Computed values

crystal & functional & remark & standard deviation among sites of the lowest single-hop migration barrier of the vacancy, charge state +2 [eV] \\
\hline
missing oxygen atom in amorphous In-W oxide with an In-to-W atomic ratio of 5:1 & HSE06 (relaxed in HSE06) & a learned potential made the glass; not checked against measurements & 0.39 \\